Computed values

compound & space group & system & theory & volume [Å³/atom] \\
\hline
C12H12Br2Cl2AuN2 & P-1 & +1.2% uniaxial strain along [100] & HSE06+D3(BJ) & 12.4 \\
BaPt3Si & P4/nmm & - & SevenNet-0 (machine-learned potential) & 20.8 \\
ordered Mg0.5Cd0.5Te & Amm2 & - & r2SCAN-L & 34.8 \\
Mn4Fe5Si3 & Imm2 & - & PBEsol & 10.5 \\